Formula & Symmetry & System & Method & Remark & Electron affinity (EA) [eV] & measured \\
\hline
Hg2SSe & P3m1 & (11-20) surface, 4.3 Å film & PBEsol & - & 4.1 & - \\
LiSbTe$_{2}$ & P$\bar{3}$m1 & (10$\bar{1}$0) slab, 11.1 Å film & optB88-vdW & - & 4.4 & - \\
O$_{2}$SnSr & P2$_{1}$/m & (010) slab, 8.9 Å film & PBE & - & 1.9 & - \\
ordered GaAs$_{0.4}$Sb$_{0.6}$ & Imm2 & (100) slab, 8.4 Å film & HSEsol & - & 3.8 & - \\
aluminum orthotantalate & C2/m & (001) slab, 6.2 Å film & PBE0@PBE & - & 1.5 & - \\
ordered Sn$_{0.5}$Ge$_{0.5}$Se$_{0.25}$S$_{1.75}$ & - & 2D sheet & HSE06@PBE & doubtful & 5.3 & - \\
ordered LiTa$_{0.5}$Nb$_{0.5}$O$_{3}$ & R$\bar{3}$ & (11$\bar{2}$0) slab, 5.2 Å film & revPBE & doubtful: the cells may differ in a second way, such as a distortion that only some of them made, so their differences needn't come from the stated change & 2.8 & - \\
wurtzite gallium(III) antimonide & - & (10$\bar{1}$0) slab, 15.2 Å film & LDA & - & 4.4 & GaSb (cubic, F-43m): electron affinity = 4.06 eV (300 K) \\
hafnium dioxide & - & slab model of the (100) surface, about 9 Å thick, with Sn for the outermost Hf & PBEsol & - & 4.9 & - \\
lithium nitride hydride & I4$_{1}$/a & (001) slab, 9.8 Å film & PBEsol & - & 1.4 & - \\
wurtzite cadmium(II) sulfide & - & (10$\bar{1}$0) slab, 10.7 Å film & r2SCAN+D4 & - & 4.3 & CdS (P63mc): electron affinity = 4.5 eV (approximate value) \\
gallium monosulfide & R$\bar{3}$m & 2D sheet, 2 layers & PBE+D3(BJ) & - & 3.8 & - \\